Computed values

Task: estimate the WC result for a (110) slab of full-Heusler GeLiPd2 (10.6 Å film).
Answer: average DOS within approximately ±0.2 eV of the Fermi level 0.444 states/eV per atom

Task: estimate the PBEsol result for the (11-20) surface of NbMoB4 (P6/mmm) (4.6 Å film).
Answer: average DOS within approximately ±0.2 eV of the Fermi level 0.226 states/eV per atom

Q: What does PBE give for a (010) slab of monoclinic CoGeNiSi (P2_1/m) (9.7 Å film)?
A: The average DOS within approximately ±0.2 eV of the Fermi level is 0.498 states/eV per atom.

Task: estimate the rev-vdW-DF2 result for a two-dimensional structure of monoclinic ordered Hf0.5Zr0.5SeTe (P2/m) (1 layer).
Answer: average DOS within approximately ±0.2 eV of the Fermi level 0.128 states/eV per atom